Computed values

| Compound | Symmetry | System | Theory | Remark | Result | observed |
|---|---|---|---|---|---|---|
| CuAl₃As₂S₂ | P4̄m2, No. 115 | - | PBEsol | - | bulk modulus B_0 80 GPa | - |
| MgCdZn2Te2Se2 | C2 | - | PBEsol | - | volume per atom 27.5 Å³ per atom | - |
| Ta2MoPd | P4/mmm | - | BEEF-vdW | - | bulk modulus B_0 206 GPa | - |
| zircon (ZrSiO₄) | - | - | r2SCAN+D3(BJ) | - | static dielectric constant ε_0 12.2 | static permittivity 12 (zircon, ceramic, approximate value) |
| CuIn₄AlS₈ | P4̄2m, No. 111 | - | HSE06 | - | calculated minimum direct energy gap 1.789 eV | - |
| Sr₃BSbO₃ | P6₃/mmc, No. 194 | - | LDA | - | calculated electronic band gap 2.13 eV | - |
| WInAl2 | I4/mmm | - | PBEsol | without LO-TO splitting | top zone-centre optical mode 312 1/cm | - |
| BaGeAs₂O₈ | C2/m, No. 12 | - | GW (G₀W₀@HSE06) | - | calculated electronic band gap 6.49 eV | - |
| Ga₄AlAs₃N₂ | C2, No. 5 | 12 GPa | HSE06 | without LO-TO splitting | top zone-centre optical mode 689 1/cm | - |
| SnZnSe₂ | P6₃mc, No. 186 | - | rVV10 | - | lowest q = 0 optical phonon frequency ν_opt (minus sign if imaginary) 20.73 1/cm | - |
| Ba2Sr2Mg4Si3Ge | I4mm | - | r2SCAN+SOC | - | volume per atom 27.3 Å³ per atom | - |
| BeAg₂GeSe₄ | I4̄, No. 82 | - | PET-OMat-S (machine-learned potential) | - | lowest q = 0 optical phonon frequency ν_opt (minus sign if imaginary) 29.77 1/cm | - |
| Sc₂GaN₃ | I4/mmm, No. 139 | (001) in-plane biaxial strain of +2% | HSE06 | - | calculated electronic band gap 1.52 eV | - |
| Ca₃Cu₂ | Immm, No. 71 | - | PET-OMAD-S (machine-learned potential) | - | volume per atom 25.9 Å³ per atom | - |
| Ru2Ni | I4/mmm | - | HSE06 | - | bulk modulus B_0 277 GPa | - |
| Ti₄C₂PS | P6̄m2, No. 187 | - | SOGGA11 | - | DOS within ~0.2 eV of E_F 0.464 states/eV per atom | - |